{"formula": "SiClCH₃(ads) → CH₃(ads) + SiCl(ads) on Mo(110)", "xc": "harmonic transition-state theory on r²SCAN+rVV10//rev-vdW-DF2", "remark": "the same calculation in rev-vdW-DF2 missed its lab check on barriers", "log₁₀ of the forward rate constant k_f (s⁻¹) at 200 °C": 9.8, "log₁₀ of the forward rate constant k_f (s⁻¹) at 300 °C": 10.3, "log₁₀ of the forward rate constant k_f (s⁻¹) at 400 °C": 10.6, "log10 of the reverse rate constant in s⁻¹ at 300 °C, per site at unit coverages": 2.1}
{"formula": "reaction Ti(CH3CH(CH3)O)2(NH)* → Ti(CH3CH(CH3)O)2* + NH* on N/Ti-terminated TiN(100)", "xc": "harmonic transition-state theory on r²SCAN+rVV10//rev-vdW-DF2", "remark": "the same calculation in rev-vdW-DF2 missed its lab check on barriers", "log₁₀ of the forward rate constant k_f (s⁻¹) at 200 °C": -13.0, "log₁₀ of the forward rate constant k_f (s⁻¹) at 300 °C": -8.6, "log₁₀ of the forward rate constant k_f (s⁻¹) at 400 °C": -5.5, "log10 of the reverse rate constant in s⁻¹ at 300 °C, per site at unit coverages": 6.7}
{"formula": "reaction Ru(cyclo[CH2CHCHCHCHCH])(CO)3* → Ru(CO)3* + cyclo[CH2CHCHCHCHCH]* on Ru/Si-terminated CsCl-type RuSi(110)", "xc": "harmonic transition-state theory on rev-vdW-DF2", "remark": "this method missed its lab check on barriers; only an estimate, as no saddle converged", "log₁₀ of the forward rate constant k_f (s⁻¹) at 200 °C": 8.8, "log₁₀ of the forward rate constant k_f (s⁻¹) at 300 °C": 9.6, "log₁₀ of the forward rate constant k_f (s⁻¹) at 400 °C": 10.2, "log10 of the reverse rate constant in s⁻¹ at 300 °C, per site at unit coverages": 3.1}
{"formula": "the reaction CHCHCCHO* + O* → CHCHCCO* + OH* on Ru(10-15)", "xc": "harmonic transition-state theory on r²SCAN+rVV10//rev-vdW-DF2", "remark": "the same calculation in rev-vdW-DF2 missed its lab check on barriers", "200 °C forward rate constant per site at unit coverages, log10(k/s⁻¹)": -5.9, "300 °C forward rate constant per site at unit coverages, log10(k/s⁻¹)": -2.5, "400 °C forward rate constant per site at unit coverages, log10(k/s⁻¹)": -0.1, "log10 of the reverse rate constant in s⁻¹ at 300 °C, per site at unit coverages": -0.6}